Simulation summary

Formula  Space group  Functional  Result
TiNbRh$_2$  P4/mmm, No. 123  DFT (r2SCAN)  bare conduction-electron plasma energy E$_p$ 4.60 eV; lowest of the three principal unscreened plasma energies 3.20 eV; energy of the lowest-lying plasmon 9.76 eV; negative of the ratio of the real to the imaginary part of the permittivity at 633 nm 0.06; solar absorptivity of the opaque material 38 %; luminous transmittance of a 10 nm thick film 17 %
Zn$_2$MnSbO$_6$  P2$_1$/m, No. 11  hybrid DFT (HSE06)  calculated minimum direct energy gap 2.44 eV; calculated band gap in the presence of spin-orbit coupling 2.29 eV
Sr$_2$AuGa$_4$Al$_3$  P$\bar{4}$m2, No. 115  DFT (r2SCAN)  average imaginary part of the interband relative permittivity (800–2500 nm) 27
Ti$_2$BC  Cmcm, No. 63  DFT (r2SCAN)  G 175 GPa; E 416 GPa; ν 0.19; crystal density 4.68 g/cm³; incompressibility K 226 GPa; elastic anisotropy index Aᵁ 0.12
ZrTaPt$_4$  C2/m, No. 12  DFT (r2SCAN)  unscreened plasma frequency 4.62 eV; r.m.s. Fermi speed 7.07 ×10⁵ m/s; product of electrical resistivity ρ and carrier mean free path λ 17.0 ×10⁻¹⁶ Ω m²; minimum plasma energy ħω_p 4.00 eV; max. plasma freq. 4.95 eV; figure of merit ρλ along the optimal transport axis 14.7 ×10⁻¹⁶ Ω m²
Sc$_4$In$_3$Ga  P4/mmm, No. 123  DFT (r2SCAN)  enthalpy of formation -0.57 eV/atom
Hf$_5$Mn$_4$Zn  P4/mmm, No. 123  DFT (r2SCAN)  Hf 5d partial density of states at the Fermi level per eV per Hf atom 0.68; Mn 3d partial density of states at the Fermi level per eV per Mn atom 0.87; Zn 3d partial density of states at the Fermi level per eV per Zn atom 0.019
Eu$_4$N$_2$HBr  R$\bar{3}$m, No. 166  DFT (r2SCAN)  N atomic magnetic moment μ(N) -0.22 Bohr magnetons